DFT results

r2SCAN+rVV10 run on AlKTe₂ [C2/c] finished: mean Bader charge (K) = 0.82 e, mean Bader charge (Al) = 2.02 e, mean Bader charge (Te) = -1.42 e
DFT (r2SCAN) run on ZnAgMg [P6̄m2] finished: mean Bader charge (Mg) = 1.56 e, mean Bader charge (Ag) = -1.08 e, mean Bader charge (Zn) = -0.48 e
DFT (r2SCAN) run on RhRuV₆ [Cmmm] finished: mean Bader charge (V) = 0.54 e, mean Bader charge (Ru) = -1.59 e, mean Bader charge (Rh) = -1.68 e
DFT (r2SCAN) run on GdPt2AlSi [P4/nmm] finished: mean Bader charge (Gd) = 1.70 e, mean Bader charge (Pt) = -2.24 e, mean Bader charge (Al) = 1.86 e, mean Bader charge (Si) = 0.92 e
r2SCAN+rVV10 run on C₁₄H₉NOS [P2₁] finished: mean Bader charge (C) = 0.11 e, mean Bader charge (H) = 0.09 e, mean Bader charge (O) = -1.18 e, mean Bader charge (N) = -1.27 e, mean Bader charge (S) = 0.11 e
DFT (r2SCAN) run on Ti5NiIr4 [P4/mmm] finished: mean Bader charge (Ti) = 1.50 e, mean Bader charge (Ni) = -1.24 e, mean Bader charge (Ir) = -1.57 e
DFT (r2SCAN) run on InPd₃Sr₄ [Pmm2] finished: mean Bader charge (Sr) = 1.30 e, mean Bader charge (Pd) = -1.42 e, mean Bader charge (In) = -0.93 e
DFT (r2SCAN) run on ZrMgSc [P4/nmm] finished: mean Bader charge (Sc) = 0.88 e, mean Bader charge (Mg) = 0.50 e, mean Bader charge (Zr) = -1.38 e
r2SCAN+rVV10 run on C₄H₇LiO₆ [P2₁/c] finished: mean Bader charge (Li) = 0.91 e, mean Bader charge (H) = 0.48 e, mean Bader charge (C) = 0.84 e, mean Bader charge (O) = -1.27 e
r2SCAN+rVV10 run on K₈HI₄Cl₃ [R3̄m] finished: mean Bader charge (K) = 0.83 e, mean Bader charge (H) = -0.80 e, mean Bader charge (I) = -0.81 e, mean Bader charge (Cl) = -0.86 e
DFT (r2SCAN) run on HfNiGa4 [Cmcm] finished: mean Bader charge (Hf) = 1.51 e, mean Bader charge (Ni) = -0.78 e, mean Bader charge (Ga) = -0.18 e
r2SCAN+U run on CoCuF₄ [Cmmm] finished: mean Bader charge (Cu) = 1.44 e, mean Bader charge (Co) = 1.57 e, mean Bader charge (F) = -0.75 e
DFT (r2SCAN) run on BaSn2O3 [Imma] finished: mean Bader charge (Ba) = 1.61 e, mean Bader charge (Sn) = 1.25 e, mean Bader charge (O) = -1.37 e
DFT (r2SCAN) run on MgCa₃O₄ [Cmmm] finished: mean Bader charge (Ca) = 1.51 e, mean Bader charge (Mg) = 1.75 e, mean Bader charge (O) = -1.57 e
DFT (r2SCAN) run on Ru₃LuO₉ [P2₁/m] finished: mean Bader charge (Lu) = 2.26 e, mean Bader charge (Ru) = 2.14 e, mean Bader charge (O) = -0.96 e
DFT (r2SCAN) run on V₇Ta₃Si₆ [P6̄2m] finished: mean Bader charge (Ta) = 0.75 e, mean Bader charge (V) = 0.84 e, mean Bader charge (Si) = -1.36 e
DFT (r2SCAN) run on PdBaTeO₆ [P312] finished: mean Bader charge (Ba) = 1.72 e, mean Bader charge (Pd) = 1.52 e, mean Bader charge (Te) = 3.36 e, mean Bader charge (O) = -1.10 e
r2SCAN+rVV10 run on BeZnI₄ [I222] finished: mean Bader charge (Zn) = 0.82 e, mean Bader charge (Be) = 1.62 e, mean Bader charge (I) = -0.61 e
r2SCAN+rVV10 run on BiSnSr₄O [Cmcm] finished: mean Bader charge (Sr) = 1.37 e, mean Bader charge (Sn) = -1.98 e, mean Bader charge (Bi) = -1.95 e, mean Bader charge (O) = -1.55 e
DFT (r2SCAN) run on AlInYLa [F4̄3m] finished: mean Bader charge (La) = 1.09 e, mean Bader charge (Y) = 1.43 e, mean Bader charge (In) = -1.28 e, mean Bader charge (Al) = -1.23 e
DFT (r2SCAN) run on CoNbB₂ [Pnma] finished: mean Bader charge (Nb) = 1.50 e, mean Bader charge (Co) = -0.04 e, mean Bader charge (B) = -0.73 e
DFT (r2SCAN) run on ScSrLiF₆ [P3̄1c] finished: mean Bader charge (Li) = 0.92 e, mean Bader charge (Sr) = 1.76 e, mean Bader charge (Sc) = 2.24 e, mean Bader charge (F) = -0.82 e
DFT (r2SCAN) run on Al₇Pd₁₆Zr₆ [Fm3̄m] finished: mean Bader charge (Zr) = 1.64 e, mean Bader charge (Pd) = -1.39 e, mean Bader charge (Al) = 1.77 e
r2SCAN+U run on FeTlO₃ [Pnma] finished: mean Bader charge (Tl) = 1.62 e, mean Bader charge (Fe) = 1.93 e, mean Bader charge (O) = -1.18 e